{"formula": "SiOCH, modeled as methylated amorphous SiO₂ with 2.8 Si-CH₃ and 1.4 OH per nm²", "case": "reaction [C4H10O3P]* + Ru(chd)(CO)3 → [C4H10O3P]Ru(chd)(CO)2* + CO (Ru(chd)(CO)3 = tricarbonyl(1,3-cyclohexadiene)ruthenium) at a full inhibitor layer of butylphosphonic acid (bound by BuPO3H2 + OH* → PC4H10O3* + H2O; 0.7 per nm²), 1.45 nm² supercell, gas pressure 10 Pa", "xc": "transition-state theory on ωB97M-V//r2SCAN+rVV10", "remark": "not checked against measurements; an unconfirmed saddle; one patch of a glass that a learned potential made; the slab may have a lower form; with estimated vibrations", "log10 of the site-normalized net reaction rate in s⁻¹ at 150 °C, with competing channels neglected": -23.9, "log10 of the site-normalized net reaction rate in s⁻¹ at 250 °C, with competing channels neglected": -19.8, "log10 of the site-normalized net reaction rate in s⁻¹ at 350 °C, with competing channels neglected": -17.1}
{"formula": "amorphous Si₃N₄ with surface densities of 4.3 NH₂ and 4.3 NH per nm²", "case": "reaction [C5HF6O2]* + HfCp(NMe2)3 → NMe2* + [C5HF6O2]Hf(C5H5)(NMe2)2 (HfCp(NMe2)3 = (cyclopentadienyl)tris(dimethylamido)hafnium) at a full inhibitor layer of hexafluoroacetylacetone (enol) (bound by Hhfac + NH2* → C5HO2F6* + NH3; 1.7 per nm²), less one molecule per cell,, 1.16 nm² supercell, gas pressure 10 Pa", "xc": "transition-state theory on rev-vdW-DF2//r2SCAN+rVV10", "remark": "not checked against measurements; a higher saddle may lie on the way; from a constrained structure, not a true saddle; its edge-sharing tetrahedra may be unusually reactive; one patch of a glass that a learned potential made; other bonds change too; the slab has a lower form; with estimated vibrations", "log10 of the site-normalized net reaction rate in s⁻¹ at 150 °C, with competing channels neglected": -21.3, "log10 of the site-normalized net reaction rate in s⁻¹ at 250 °C, with competing channels neglected": -18.1, "log10 of the site-normalized net reaction rate in s⁻¹ at 350 °C, with competing channels neglected": -15.8}